First-principles data

formula & space group & system & observed & functional & result \\
\hline
Pt2PdNiSi4 & Pm, no. 6 & substitutional Au impurity at the Pt site (Au_Pt) (next to 2 Pd, 2 Pt and 6 Si), Au doping level: 12.5% & - & GGA-PBEsol & lattice constant a 5.440 angstrom; b-axis lattice constant 3.527 angstrom; lattice constant c 5.905 angstrom; average of the 10 shortest interatomic distances from the doping site 2.700 angstrom; volumetric strain based on volume per atom 0.683 % \\
lanthanum aluminate (LaAlO3) & I4/mcm, no. 140 & (100)-oriented surface, thickness t = 5.4 Å & bulk LaAlO3 (perovskite, R-3c): band gap = 5.6 eV & HSE06@PBE & computed VBM–CBM gap 5.3 eV \\
In2AlNSb2 & P3m1, no. 156 & neutral vacant In site (Va_In) (4-fold site), cell size N_atoms = 24 & - & GGA-PBEsol & density of states N(E) averaged over approximately EF ± 0.4 eV 0.303 states/eV per atom \\
PtPdGeSi (010) surface & P21/m, no. 11 & thickness t = 3.6 Å & - & PET-MAD-S 1.6 (machine-learned potential) & specific surface energy 1.0 J/m² \\
B27 titanium monosilicide & - & substitutional vanadium impurity at the Ti site, V doping level: 6.25% & - & GGA-PBE & density of states N(E) averaged over approximately EF ± 0.4 eV 0.443 states/eV per atom \\
D022 vanadium trialuminide & - & neutral N at an interstitial site (N_i), cell size N_atoms = 36 & - & r²SCAN & density of states N(E) averaged over approximately EF ± 0.4 eV 0.278 states/eV per atom \\
NiSi & Pmmn & Zn substituting for Ni, 1 in 16 & - & LDA & density of states N(E) averaged over approximately EF ± 0.4 eV 0.330 states/eV per atom \\
TiTaC2 & R-3m, no. 166 & - & - & GGA-PBEsol & density of states N(E) averaged over approximately EF ± 0.2 eV 0.295 states/eV per atom; mean Fermi velocity ⟨vF⟩ 6.801 10⁵ m/s \\